Compound	Space group	Case	Functional	Result
Mg2SiGeP4	I-4	-	DFT (PBEsol)	minimum optical phonon frequency ω_min at the Γ point (imaginary modes negative) 107.2 cm⁻¹
D022 NbPd3	No. 139	(110) plane strained biaxially by -0.5%	PET-OMat-S (machine-learned potential)	minimum optical phonon frequency ω_min at the Γ point (imaginary modes negative) 147.4 cm⁻¹
MgAg2SnSe4	No. 111	uniaxially strained by +3% along [001], zero transverse strain	PET-MAD-S 1.6 (machine-learned potential)	minimum optical phonon frequency ω_min at the Γ point (imaginary modes negative) 39.39 cm⁻¹
KInCl3	No. 146	(0001) plane strained biaxially by +1%	DFT (PBEsol)	minimum optical phonon frequency ω_min at the Γ point (imaginary modes negative) 53.09 cm⁻¹; mean high-frequency relative permittivity 3.521; n∞ (orientational average) 1.877
Ca4OS3	Pmn21	-	PBE0	minimum optical phonon frequency ω_min at the Γ point (imaginary modes negative) 48.03 cm⁻¹
Ba2SrAs2	P-3m1	-	r2SCAN meta-GGA	minimum optical phonon frequency ω_min at the Γ point (imaginary modes negative) 70.33 cm⁻¹
LaAgOSe	No. 129	+2% uniaxial deformation along [001]	DFT (PBEsol)	minimum optical phonon frequency ω_min at the Γ point (imaginary modes negative) 43.07 cm⁻¹
delafossite LaCuO2	R-3m	+3% uniaxial strain along [11-20]	DFT (PBEsol)	minimum optical phonon frequency ω_min at the Γ point (imaginary modes negative) 110.9 cm⁻¹
ZnAl2SiN4	No. 121	using the ZnAl2GeN4 cell parameters	HSE06 hybrid DFT	minimum optical phonon frequency ω_min at the Γ point (imaginary modes negative) 209.9 cm⁻¹
Cd4HgSSe4	No. 160	-	r2SCAN meta-GGA	minimum optical phonon frequency ω_min at the Γ point (imaginary modes negative) 19.22 cm⁻¹
BaIn2O4	No. 141	-	HISS+SOC	minimum optical phonon frequency ω_min at the Γ point (imaginary modes negative) 106.9 cm⁻¹
RbNa2H3	No. 71	+1.5% uniaxial deformation along [001]	PET-MAD-S 1.6 (machine-learned potential)	minimum optical phonon frequency ω_min at the Γ point (imaginary modes negative) 79.62 cm⁻¹